formula, space group, functional, elastic stiffness c13 [GPa], elastic stiffness c33 [GPa], elastic stiffness c44 [GPa], polycrystalline Poisson's ratio ν (Hill average), polycrystalline longitudinal sound velocity [km/s], S-wave velocity of the polycrystalline material [km/s]
Sr₃Li₂Mg₂P₄, P3̄m1, DFT-PBEsol, 27.39, 84.64, 43.81, 0.189, 5.885, 3.645